At the GGA-PBEsol level, Al2Ga4PSb3As2 [P1] shows an energy of mixing from Ga4Al2PAs5 and Ga4Al2PSb5 in the R3 structure of 16.94 meV/atom.